Computed values

We ran HSE on In3AlGa2P6 (C2/m) (remark: doubtful: the cell and its end members may not have kept one structure) and found that its ΔE_mix vs. R-3m InAlP2 and R-3m InGaP2 is 1.607 meV per atom.